Task: estimate the harmonic transition-state theory on r²SCAN+rVV10//rev-vdW-DF2 result for the elementary step *CH<sub>3</sub>CH(CH<sub>3</sub>)OH → *CH<sub>3</sub>CH(CH<sub>2</sub>)OH + *H on Rh(111) in the presence of 1.9 adsorbed MeCp per nm² (1.57 nm² cell) (remark: the same calculation in rev-vdW-DF2 missed its lab check on clean surfaces' barriers; any barrier to entering the layer is left out; the slab's lower magnetic state isn't used; may be too fast, as any rise to the separated fragments isn't counted).
Answer: log10 of the reactive uptake coefficient at 300 °C, excluding site blocking by the layer -1.5

Task: estimate the harmonic transition-state theory on RPBE//rev-vdW-DF2 result for the reaction MoO2(acac)2* → MoO2(acac)* + acac* on Mo(321) precovered with 5.4 CH3 per nm² (1.67 nm² cell, acac: acetylacetonate) (remark: the barrier may be far too high, as the path may not begin at the reactant's lowest pose; the layer rearranges into a higher form than its reference, and a lower one may exist; the search may have missed a lower arrangement of the layer; DFT didn't follow the whole path; may be too fast, as any rise to the separated fragments isn't counted).
Answer: log10 of the reactive uptake coefficient at 300 °C, excluding site blocking by the layer -18.7